triclinic PbAg2SiS3Se in P1, No. 1 by r2SCAN+SOC -> cell volume per atom 23.3 Å³/atom
MgZn3Se3Te in Amm2 by r2SCAN+SOC -> theoretical minimum direct band gap 1.591 eV